C10H8BiCl3N2 (space group P-1) / r2SCAN+rVV10 / mean electron mass 2.80 m_e
Sr2FeF6 (space group P2_1/c) / HSE06 / theoretical least direct gap 4.30 eV